PbCe2H2 in I4/mmm
functional: r2SCAN meta-GGA
bulk resistivity times mean free path along the axis where the product is largest: 72.3 ×10⁻¹⁶ Ω m²

monoclinic C<sub>8</sub>H<sub>8</sub>O<sub>6</sub>Zn in C2/c
functional: r2SCAN+rVV10
average Bader charge of Zn: 1.41 e
average Bader charge of H: 0.37 e
average Bader charge of C: 0.40 e
average Bader charge of O: -1.27 e

monoclinic Ni<sub>3</sub>Li<sub>2</sub>F<sub>8</sub> in C2/m
functional: r2SCAN+U shifted to the HSE06 gap
refractive index at 589 nm normal to the bc plane: 1.47
refractive index at 589 nm for light polarized along c: 1.50
RI at 589 nm (along b): 1.50

orthorhombic Tl<sub>5</sub>I<sub>4</sub>Br in Immm
functional: r2SCAN+rVV10
average Bader charge of Tl: 0.60 e
average Bader charge of I: -0.59 e
average Bader charge of Br: -0.68 e

orthorhombic Ga<sub>5</sub>Ir<sub>2</sub>Sc<sub>5</sub> in Immm
functional: r2SCAN meta-GGA
400–700 nm absorption cross section per volume of a sphere in water in the small-particle limit: 14 μm²/μm³
700–1350 nm absorption cross section per volume of a sphere in water in the small-particle limit: 4.8 μm²/μm³

Y2Ge2O7 in P43212
functional: r2SCAN meta-GGA
m<sub>e</sub>* (∥ ab): 0.55 mₑ
effective mass of electrons along the crystallographic c axis: 0.39 mₑ

Nb5Pd4As4 in I4/m
functional: r2SCAN meta-GGA
interband imaginary permittivity ε″ at 0.5 eV: 58
interband imaginary permittivity ε″ at 0.75 eV: 52
interband imaginary permittivity ε″ at 1 eV: 40
interband imaginary permittivity ε″ at 1.25 eV: 38
interband imaginary permittivity ε″ at 1.5 eV: 27
interband imaginary permittivity ε″ at 2 eV: 20

monoclinic SnLi<sub>2</sub>S<sub>3</sub> in C2/c
functional: r2SCAN meta-GGA
electron effective mass: 1.00 mₑ

orthorhombic CrHfB<sub>4</sub> in Cmmm
functional: r2SCAN meta-GGA
total DOS at the Fermi energy calculated with SOC: 0.24 per eV per atom
binding energy per atom relative to free atoms (SOC included): 6.40 eV per atom

triclinic RbHSeO<sub>4</sub> in P1
functional: HSE06 hybrid DFT
theoretical electronic band gap: 5.95 eV

tetragonal Pd<sub>3</sub>NiTi<sub>8</sub> in P4/mmm
functional: r2SCAN meta-GGA
real part of the dielectric constant at a wavelength of 633 nm: -4.9
imaginary part of the dielectric function at 633 nm: 26

La4RhSi in C2/c
functional: r2SCAN meta-GGA
5d-projected electron count per La site in the occupied bands: 2.2
normalized first moment of the occupied La 5d projected density of states about E<sub>F</sub>: -1.61 eV
4f-projected electron count per La site in the occupied bands: 0.2
normalized first moment of the occupied La 4f projected density of states about E<sub>F</sub>: -1.48 eV
4d-projected electron count per Rh site in the occupied bands: 8.2
normalized first moment of the occupied Rh 4d projected density of states about E<sub>F</sub>: -2.75 eV

Rb2PaSnTe4 in P2/m
functional: r2SCAN+rVV10
magnetic moment on the protactinium atom: 0.98 μ_B

monoclinic Ta<sub>4</sub>Zr<sub>2</sub>C<sub>3</sub>As<sub>3</sub> in C2/c
functional: r2SCAN meta-GGA
mean Bader atomic volume of zirconium: 12.2 Å3
mean Bader atomic volume of tantalum: 12.9 Å3
mean Bader atomic volume of carbon: 12.8 Å3
mean Bader atomic volume of arsenic: 21.1 Å3

C11H8BrN3O3 in P21
functional: r2SCAN+rVV10
energy spacing of the two uppermost valence bands: 0.00 eV

K-type Eu<sub>2</sub>Si<sub>2</sub>O<sub>7</sub>
functional: r2SCAN shifted to the HSE06 gap
RI at 589 nm (along b): 1.99
refractive index at 589 nm at 6° to the c axis: 1.99
principal refractive index at 589 nm (axis close to the bc-plane normal): 2.14